When tetragonal Hf3 Hg2 Os2 (space group I4/mmm) is calculated with DFT-r2SCAN, the formation energy from the elements is -0.42 eV per atom. When CaPbTeO6 (space group P42nm) is calculated with r2SCAN+rVV10, the calculated density is 6.58 g/cm^3 and the cohesive energy per atom is 4.42 eV per atom. When Sr2MgWO6 (space group I4/m) is calculated with r2SCAN+rVV10, the volume is 12.2 Å³ per atom. When cubic Al4 Ni3 O12 Y1 (space group Im-3) is calculated with DFT-r2SCAN, the calculated density is 5.25 g/cm^3, the E_compound − E_competing phases is 53 meV/atom and the cohesive energy per atom is 5.83 eV per atom. When orthorhombic Bi2 F4 S1 (space group Cmc21) is calculated with r2SCAN+rVV10, the formation energy from the elements is -2.09 eV per atom. When the (111) surface plane of cubic O7 Rh2 Tl2 (space group Fd-3m) (slab: large) is calculated with RPBE, the RPBE adsorption energy of OH is 0.91 eV, the RPBE adsorption energy of OOH is 3.73 eV and the DFT-RPBE adsorption energy of OH relative to that of OOH is -2.82 eV. When Ni2Rh2Ga3Sn2 (space group P4/nmm) is calculated with DFT-r2SCAN, the calculated density is 9.25 g/cm^3, the E_compound − E_competing phases is 133 meV/atom, the cohesive energy per atom is 4.26 eV per atom and the electronic density of states at the Fermi level N(E_F) is 0.40 per eV per atom. We ran DFT-r2SCAN on monoclinic Hf8 N1 (space group P2/m) and found that its modulus of rigidity (G) is 72 GPa and its Young's modulus is 182 GPa. When L10 NiCu is calculated with DFT-r2SCAN, the modulus of rigidity (G) is 71 GPa and the Young's modulus is 189 GPa. In the lab, Cu0.5Ni0.5 (alloy, Fm-3m) shows a Young's modulus of 200 GPa (film, homogeneous annealed foil, (111) texture, in-plane, microtensile test). We ran r2SCAN+U+rVV10 on β′-MoO3 (space group P21/c) and found that its net spin moment is 0.00 μB per atom. We ran r2SCAN+rVV10 on hexagonal Nb3 S4 (space group P63/m) and found that its calculated density is 5.01 g/cm^3, its E_compound − E_competing phases is -10 meV/atom, its cohesive energy per atom is 5.97 eV per atom and its electronic density of states at the Fermi level N(E_F) is 0.46 per eV per atom. When copper in an interstitial position in tetragonal Li3 Nb1 S4 Se4 Zn4 (space group P-4) is calculated with DFT-r2SCAN, the change in total magnetic moment of the cell on adding one Cu atom is 1 Bohr magnetons. We ran B3LYP on Bi7AlSi8O28 (space group P1) and found that its theoretical band gap is 4.82 eV. We ran r2SCAN+rVV10 on Se2S7 (space group C2) and found that its net spin moment is 0.00 μB per atom. When the (11-20) surface plane of trigonal Ir1 Pt3 Sn4 (space group P-3m1) is calculated with DFT-r2SCAN, the electron work function is 4.70 eV. When cubic Ni2 Sb1 Ti1 (space group Fm-3m) is calculated with DFT-r2SCAN, the formation energy from the elements is -0.36 eV per atom.